Computed values

crystal  symmetry  theory  remark  electron effective mass [mₑ]
ZrRhBi  F-43m  optB88-vdW  doubtful  0.72
IrGaS  Pmn21  DFT-r2SCAN  -  0.57
triclinic AlGa$_{3}$Se$_{6}$  P1  rSCAN  -  0.21
rhombohedral HgAl$_{4}$Sb$_{4}$S  R3m  TASK  -  0.20
ZrTiSnS6  P3m1  r²SCAN+D3(BJ)  doubtful  0.97
tetragonal MgAl$_{2}$Te$_{4}$  I$\bar{4}$  N12  -  0.26
cubic Fr$_{2}$NaAlF$_{6}$  Fm$\bar{3}$m  DFT-PBEsol  -  0.39
rhombohedral In$_{7}$As$_{2}$P$_{5}$  R3m  N12  doubtful: the gap is so narrow that the bands may be inverted  0.03
orthorhombic Al$_{3}$GaC$_{2}$O$_{2}$  Fmm2  HISS  -  0.30
monoclinic Au$_{2}$In$_{2}$Se$_{3}$S  Pm  rVV10  -  0.33
rhombohedral In$_{2}$Al$_{5}$P$_{3}$Sb$_{4}$  R3m  DFT-HSE06  -  0.16
ZnGa2STe3  P1  PBEsol+D3(BJ)  -  0.18